Computed values

Compound, Symmetry, System, Method, Remark, Result
Pd6Ca2Sb, "C2/m, #12", -, PBEsol, -, V/N 18.6 Å³ per atom
PtRuP, "F-43m, #216", -, rMGGAC, -, N(E) within ~0.2 eV of E_F 0.322 states/eV per atom; ⟨v_F⟩ 8.898 10⁵ m/s
Al3GaIn2As6, "P1, #1", -, HSE06, -, calculated widest gap in the density of states around E_F 1.480 eV; calculated energy gap between occupied and unoccupied states 1.480 eV
KNaIn2I4, P2/m, "neutral Ar interstitial, 32-atom cell, from the pure elements", PET-MAD-S 1.6 (machine-learned potential), -, formation enthalpy 0.77 eV
RhZrMg (100) surface, "Pnma, #62", film thickness 11.1 Å, OFR2, -, WF 3.69 eV
HfTeHI, "R3m, #160", "free-standing 2D crystal, number of layers: 2", r2SCAN+D3(BJ), -, cleavage energy E_cl 0.44 J/m^2
AgCN4H4, "P-1, #2", "Cd incorporated on the Ag sublattice, site fraction 1/4", r2SCAN+D3(BJ)-ATM, -, substitutional energy 0.37 eV
Zr2HfO, "Pnna, #52", -, HISS, -, N(E) within ~0.4 eV of E_F 0.334 states/eV per atom
InCo4Se8, "F-43m, #216", "Sn incorporated on the In sublattice, site fraction 1/4", optB88-vdW, -, N(E) within ~0.4 eV of E_F 0.646 states/eV per atom
Pb3Sr5F, "Fmmm, #69", "As incorporated on the Pb sublattice (9-fold site), site fraction 1/12", r2SCAN+SOC, doubtful: it includes the strain energy of another functional's geometry, substitutional energy -1.22 eV
Y2ZrSb3, I4/mmm, "P substituting for Sb (next to 2 Y and 4 Zr), 1 in 15", BEEF-vdW, -, N(E) within ~0.4 eV of E_F 0.291 states/eV per atom
lead(II) titanate, "P21/m, #11", "Sb incorporated on the Pb sublattice, site fraction 1/6", r2SCAN+rVV10, -, total magnetic moment per cell 1 μB; maximum spin magnetic moment on a single atom 0.581 μB